Simulation summary

Rb3K3Te2F2 [Fmmm] was studied in r²SCAN, where its volume equals 31.5 Å³/atom.
Within GGA-PBEsol, YIn4GaN6 [C2/m] is found to have a volume of 12.4 Å³/atom.
ThLi$_2$Rb$_2$O$_4$ [C2/m] (biaxial ε$_∥$ = +0.75%, (010) plane) was studied in GGA-PBEsol, where its frequency of the lowest Γ-point optical mode (negative values denote imaginary frequencies) equals 39.58 1/cm, its one-third of the trace of the high-frequency dielectric tensor equals 3.467 and its isotropically averaged refractive index n(λ → ∞) equals 1.862.
Within PET-MAD-S 1.6 (machine-learned potential), Zr$_3$N$_2$ [R$\bar{3}$m] (uniaxial strain ∥ [1$\bar{1}$00]: -2.4%) is found to have a volume of 14.8 Å³/atom.
TiCu$_3$LiTe$_4$ [P$\bar{4}$3m] was studied in HSE, where its elastic stiffness constant C$_{44}$ equals 15.05 GPa, its Poisson's ratio (Hill) equals 0.314, its aggregate compressional wave velocity V$_P$ equals 3.229 km/s, its transverse acoustic velocity v$_T$ in polycrystalline form equals 1.681 km/s and its Debye characteristic temperature from elastic data equals 190.2 K.
Within HSE, GaTiSc$_2$ [P4/mmm] is found to have a volume of 19.8 Å³/atom.
Within rSCAN, ScLiRb$_2$Cl$_6$ [Fm$\bar{3}$m] is found to have a calculated lowest direct bandgap of 4.349 eV.
AuSrBaP [F$\bar{4}$3m] was studied in LDA, where its volume equals 26.6 Å³/atom.